Simulation summary

We ran r2SCAN+rVV10//rev-vdW-DF2 on CO(ads) on Si-terminated t-WSi2(112) (O precoverage = 12.9 nm⁻²) (A = 1.24 nm²) (remark: the same calculation in rev-vdW-DF2 missed its lab check on clean surfaces; the surface itself rearranges; may include a further rebuilding of the surface) and found that its chemisorption or physisorption energy (negative if bound) is -1.34 eV and its change in adsorption energy relative to the clean surface (positive = weaker binding) is -0.51 eV.

We ran optB88-vdW//rev-vdW-DF2 on Co(acac)3 adsorbed on Si-terminated CoSi2(111) precovered with 6.1 Co per nm² (1.49 nm² cell, acac: acetylacetonate) (remark: the same calculation in rev-vdW-DF2 missed its lab check on clean surfaces) and found that its chemisorption or physisorption energy (negative if bound) is -2.38 eV and its change in adsorption energy relative to the clean surface (positive = weaker binding) is -1.31 eV.